formula & space group & method & result \\
\hline
Hf₂NbC₃ & P-3m1, no. 164 & DFT-r2SCAN & average QTAIM charge of Hf 2.05 e; average QTAIM charge of Nb 1.88 e; average QTAIM charge of C -1.99 e \\
FrHCl2 & Immm & r²SCAN+rVV10 & average QTAIM charge of Fr 0.90 e; average QTAIM charge of H 0.41 e; average QTAIM charge of Cl -0.65 e \\
Fe₆RhIr₃ & P2₁/m, no. 11 & DFT-r2SCAN & average QTAIM charge of Fe 0.58 e; average QTAIM charge of Rh -0.69 e; average QTAIM charge of Ir -0.94 e \\
Ti₃Zn₂Ga₄ & C2/m, no. 12 & DFT-r2SCAN & average QTAIM charge of Ti 1.17 e; average QTAIM charge of Zn -0.45 e; average QTAIM charge of Ga -0.65 e \\
Ca₅Zn₄Sn & P4/mmm, no. 123 & DFT-r2SCAN & average QTAIM charge of Ca 1.30 e; average QTAIM charge of Zn -1.28 e; average QTAIM charge of Sn -1.38 e \\
TlMnGeCl₆ & P312, no. 149 & r²SCAN+U+rVV10 & average QTAIM charge of Tl 0.80 e; average QTAIM charge of Mn 1.46 e; average QTAIM charge of Ge 1.48 e; average QTAIM charge of Cl -0.62 e \\
Hf3TaB4 & Pm & DFT-r2SCAN & average QTAIM charge of Hf 1.43 e; average QTAIM charge of Ta 0.89 e; average QTAIM charge of B -1.29 e \\
Sr₂Sc₂Bi₂S & I4/mmm, no. 139 & r²SCAN+rVV10 & average QTAIM charge of Sr 1.37 e; average QTAIM charge of Sc 1.44 e; average QTAIM charge of Bi -1.93 e; average QTAIM charge of S -1.76 e \\
Zr₂Pd₄Zn₃ & C2/m, no. 12 & DFT-r2SCAN & average QTAIM charge of Zr 1.66 e; average QTAIM charge of Pd -0.85 e; average QTAIM charge of Zn 0.03 e \\
Y3CAs & Cmcm & DFT-r2SCAN & average QTAIM charge of Y 1.53 e; average QTAIM charge of C -2.39 e; average QTAIM charge of As -2.08 e \\
Ca₂FeO₄ & Pbam, no. 55 & r²SCAN+U & average QTAIM charge of Ca 1.56 e; average QTAIM charge of Fe 1.93 e; average QTAIM charge of O -1.26 e \\
NbVMn & Imma, no. 74 & DFT-r2SCAN & average QTAIM charge of Nb 0.61 e; average QTAIM charge of V 0.21 e; average QTAIM charge of Mn -0.82 e \\
Mg₂GeBi & R3m, no. 160 & r²SCAN+rVV10 & average QTAIM charge of Mg 1.55 e; average QTAIM charge of Ge -1.89 e; average QTAIM charge of Bi -1.21 e \\
Mg3In13 & P4/mmm & DFT-r2SCAN & average QTAIM charge of Mg 1.43 e; average QTAIM charge of In -0.33 e \\
LaTa₂O₅N & P1, no. 1 & DFT-r2SCAN & average QTAIM charge of La 2.20 e; average QTAIM charge of Ta 2.92 e; average QTAIM charge of O -1.30 e; average QTAIM charge of N -1.53 e \\
Ca₇Ge₆ & Pnma, no. 62 & DFT-r2SCAN & average QTAIM charge of Ca 1.35 e; average QTAIM charge of Ge -1.58 e \\